Simulation summary

gaseous TaMe⁻, quartet, anion of: methyltantalum; ωB97X-D3(BJ); distance between Ta and C: 2.198 angstrom
gaseous TaMe4; PBE0-D3(BJ); distance from the central Ta to the ligand C atom: 2.139 angstrom; intrinsic atomic orbital charge on the central Ta: 1.40 e; central-atom Ta charge from Bader charge analysis: 2.07 e
gaseous TaEtCl4; PBE0-D3(BJ); distance from the central Ta to the ligand C atom: 2.138 angstrom; d_min(Ta-Cl), central atom to ligand: 2.265 angstrom; r_max(Ta–Cl), central atom to ligand: 2.313 angstrom; intrinsic atomic orbital charge on the central Ta: 1.35 e; central-atom Ta charge from Bader charge analysis: 2.51 e